Computed values

## ZnMe2 adsorbed on bare wurtzite ZnO(10-10), coverage 0.75 per nm², intact
r²SCAN+rVV10 results
remark: at best metastable, as a reacted form is lower in r2SCAN+rVV10
net Bader charge of the adsorbate: 0.11 e
adsorbate-induced shift of the vacuum level: -0.33 eV

## reaction Al(CH3CH(CH2)CH3)3* → Al(CH3CH(CH2)CH3)2* + CH3CH(CH2)CH3* on Al-terminated Al3Ta(110)
optB88-vdW//rev-vdW-DF2 results
remark: this method puts whole depositions too far uphill
ΔE$_{rxn}$ (species adsorbed separately): -0.27 eV

## P1 Pd3 [Pnma], r2SCAN structure, axes c < a < b
PBEsol + Boltzmann transport with a constant mean free path results
remark: the same calculation in r2SCAN missed its lab check
ordinary Hall coefficient R$_0$ at 295 K in a weak field parallel to a (negative for electron-like carriers): 0.676 ×10⁻¹⁰ m³/C
ordinary Hall coefficient R$_0$ at 295 K in a weak field parallel to b (negative for electron-like carriers): -1.93 ×10⁻¹⁰ m³/C
low-field ordinary R$_H$ (295 K, H ∥ c): -0.045 ×10⁻¹⁰ m³/C
orientation-averaged normal Hall coefficient at 295 K (low field, negative for n-type conduction): -0.432 ×10⁻¹⁰ m³/C

## non-crystalline Ga-Zn oxide of metal composition Ga:Zn = 2:1, O atom (neighbours Ga at 1.88 Å (which has 4 O), Ga at 1.93 Å (3 O), Zn at 2.10 Å (5 O), Zn at 2.19 Å (4 O); 2.89 Å from the defect) at an O vacancy holding one H (charge 0; as H on metal; the missing O was bonded to 2 Ga and 1 Zn; nearest metals Ga at 1.7 Å, Ga at 2.1 Å, Zn at 2.2 Å, Ga at 3.1 Å and Ga at 3.3 Å)
LAK on r²SCAN geometries results
remark: not checked against measurements; a learned potential made the glass; it may ionize in a larger cell; this form is never the stable one in HSE06
¹⁷O isotropic hfcc: -81.0 MHz
principal value of A(¹⁷O) with the smallest magnitude: -70.0 MHz
¹⁷O hyperfine tensor eigenvalue of second-largest magnitude: -70.0 MHz
principal ¹⁷O hyperfine coupling constant of largest magnitude: -103 MHz